DFT results

trigonal Ga₆PSb₅ (P3m1), neutral Sb vacancy (site 1 of 5), 36-atom host supercell
functional: DFT (r2SCAN)
remark: doubtful
net spin moment of the cell: 0.981 μB
largest spin moment on one atom: 0.116 μB

trigonal In₃Ga₃As₂Sb₄ (P3m1), neutral In vacancy (site 1 of 3), 36-atom host supercell
functional: r²SCAN+D3(BJ)
remark: doubtful
net spin moment of the cell: 0.333 μB
largest spin moment on one atom: 0.047 μB

rhombohedral Ga₄BP₅ (R3m), neutral P vacancy (site 1 of 5), 40-atom host supercell
functional: DFT (PBEsol)
remark: doubtful: the moment doesn't fit the electron count, so bands are partly filled on this k-mesh
net spin moment of the cell: 0.778 μB
largest spin moment on one atom: 0.139 μB

monoclinic KIn₅S₈ (potassium indium sulfide) (C2/m), neutral In vacancy (site 3 of 3), 28-atom host supercell
functional: DFT (PBEsol)
net spin moment of the cell: 1 μB

trigonal RbNaIrF₆ (rubidium sodium iridium fluoride) (P312), neutral interstitial Na, 27-atom host supercell
functional: r²SCAN+D3(BJ)
net spin moment of the cell: 2 μB
largest spin moment on one atom: 0.404 μB

Li3TaO4 (P2/c), neutral Li vacancy (site 4 of 6), 48-atom cell
functional: vdW-DF
net spin moment of the cell: 1 μB
largest spin moment on one atom: 0.341 μB

face-centered cubic gold, substitutional vanadium impurity, 1 of 27 replaced
functional: DFT (PBEsol)
remark: doubtful
net spin moment of the cell: 3.615 μB

Mg2CdZnO4 (Pm), Ag substituting for Cd (site 1 of 2), 1 in 4
functional: mTASK
net spin moment of the cell: 1 μB
largest spin moment on one atom: 0.343 μB

tetragonal Li₂CuAsS₄ (I-42m), Li-site Ni, 1 of 8 replaced
functional: r²SCAN+rVV10
net spin moment of the cell: 1 μB
largest spin moment on one atom: 0.803 μB

ZnInAsTe (R3m), Bi substituting for Te, 1 in 7
functional: HLE16
remark: doubtful
net spin moment of the cell: 1 μB

Ag₂WSe₄ (silver tungsten selenide), W-site Ta in a sheet, 1 of 4 replaced
functional: hybrid DFT (HSE06)
remark: doubtful
net spin moment of the cell: 0.999 μB

VTaO4 (C2/m), neutral F interstitial, 36-atom cell
functional: DFT (r2SCAN)
net spin moment of the cell: 11 μB
largest spin moment on one atom: 1.561 μB